formula  space group  functional  mass enhancement by DMFT  electronic heat capacity coefficient γ by DMFT, per formula unit [mJ/(mol K²)]  instantaneous local moment by DMFT [μB]  lasting local moment by DMFT [μB]  paramagnet's gap by DMFT [eV]
Mo4N3  Imm2  r2SCAN+DMFT at 600 K, paramagnetic  1.10  7.7  1.697  0.10  0.0